| Formula | System | Theory | Remark | Vacuum potential energy step change from the unmodified surface, relative to the deep-slab potential [eV] |
|---|---|---|---|---|
| Si$_{0.5}$Ge$_{0.5}$(100)-(2×1) with one H per dimer atom, after substituting Cl for 1.6 H per nm² | surface unit cell of 1.23 nm² | r2SCAN+rVV10 | one random arrangement of the alloy; this method missed its lab check on level shifts | 0.36 |
| initially bare Ge(100), with buckled dimers (p(2×2)), after adsorbing 4.7 H per nm² | 1.28 nm² cell | HSE06//r2SCAN+rVV10 | r2SCAN+rVV10 missed its lab check on level shifts | -0.09 |
| hydroxylated m-ZrO$_2$($\bar{1}$11) [4.5 bridging OH nm⁻², 0.8 OH nm⁻² → F] | surface unit cell of 1.33 nm² | RPBE//r2SCAN+rVV10 | - | 0.31 |
| amorphous HfO2 with 6.7 OH per nm², after replacing 5.0 OH per nm² by Br | 1.20 nm² cell | rev-vdW-DF2//r2SCAN+rVV10 | a rebuilt layer, which a real surface needn't reach; one patch of a glass that a learned potential made | 1.86 |
| initially bare Si(100), with buckled dimers (p(2×2)), after adsorbing 1.7 HCl per nm² | 1.18 nm² cell | r2SCAN+rVV10 | this method missed its lab check on level shifts | 0.15 |
| a rearranged form of amorphous SiO2 with free OH, after adsorbing 2.8 HF per nm² | 1.45 nm² cell | r2SCAN+rVV10 | a rebuilt layer, which a real surface needn't reach; one patch of a glass that a learned potential made | 0.31 |
| initially bare bixbyite In2O3(111), after replacing 6.8 O per nm² by 2 Cl each | 1.78 nm² cell | RPBE//r2SCAN+rVV10 | a rebuilt layer, which a real surface needn't reach | 1.31 |
| monolayer MoS2, after adsorbing 2.9 H per nm² | 1.40 nm² cell | HSE06//r2SCAN+rVV10 | - | -0.13 |
| AlN(0001) surface with 3/4 ML NH$_2$ and 1/4 ML NH$_3$ atop Al, after substitution of Cl for 6.0 NH$_2$ per nm² | surface unit cell of 1.00 nm² | HSE06//r2SCAN+rVV10 | a rebuilt layer, which a real surface needn't reach; the polar slab has an unscreened field | 2.20 |
| 4H-SiC(0001), with one H on each top Si atom, after replacing 12.2 H per nm² by F | surface unit cell of 0.98 nm² | rev-vdW-DF2//r2SCAN+rVV10 | a rebuilt layer, which a real surface needn't reach; on the hexagonally stacked one of this polytype's two terraces; r2SCAN+rVV10 missed its lab check on level shifts | 2.18 |
| wurtzite ZnO(0001), hydroxylated (5.6 bridging OH nm⁻²), after HF uptake of 0.9 nm⁻² | surface unit cell of 1.08 nm² | rev-vdW-DF2//r2SCAN+rVV10 | a rebuilt layer, which a real surface needn't reach; the polar slab has an unscreened field | 0.93 |
| pristine rutile TiO$_2$(110) after substitution of 2 Br for each of 2.6 O/nm² | surface unit cell of 1.15 nm² | r2SCAN+rVV10 | a rebuilt layer, which a real surface needn't reach; sensitive to the slab's thickness | 0.78 |
| initially bare GaN(10$\bar{1}$0), after replacing 4.1 N per nm² by 3 Cl each | surface unit cell of 0.99 nm² | HSE06//r2SCAN+rVV10 | a rebuilt layer, which a real surface needn't reach | 1.74 |
| initially clean amorphous InGaZnO$_4$ after adsorption of 3.4 HBr/nm² | surface unit cell of 1.16 nm² | r2SCAN+rVV10 | a rebuilt layer, which a real surface needn't reach; one patch of a glass that a learned potential made | -0.38 |
| hydroxylated α-Al$_2$O$_3$(0001) at 15.3 bridging OH per 100 Å², after replacing 0.7 OH per 100 Å² by Cl | surface unit cell of 1.37 nm² | RPBE//r2SCAN+rVV10 | - | 0.56 |
| β-Si$_3$N$_4$(0001) carrying OH at 6.0 per nm² and NH at 6.0 per nm², with 6.0 OH per nm² converted to Cl | surface unit cell of 1.50 nm² | rev-vdW-DF2//r2SCAN+rVV10 | the starting surface has a lower form | -0.15 |
| hydroxylated rutile SnO2(110), with 4.7 terminal OH and 4.7 bridging OH per nm², after replacing 2.3 OH per nm² by Cl | surface unit cell of 1.29 nm² | HSE06//r2SCAN+rVV10 | sensitive to the slab's thickness | 0.51 |
| HF-adsorbed β-Ga$_2$O$_3$(010) (rearranged, initially clean, 0.7 molecules/nm²) | surface unit cell of 1.37 nm² | RPBE//r2SCAN+rVV10 | a rebuilt layer, which a real surface needn't reach | -0.27 |
| a rearranged form of hydroxylated hexagonal La2O3(0001), with OH, after adsorbing 0.8 HCl per nm² | 1.20 nm² cell | HSE06//r2SCAN+rVV10 | - | 1.01 |
| hydroxylated MgO(111), with 13.1 bridging OH per nm², after adsorbing 4.4 HF per nm² | 0.92 nm² cell | HSE06//r2SCAN+rVV10 | a rebuilt layer, which a real surface needn't reach | 2.56 |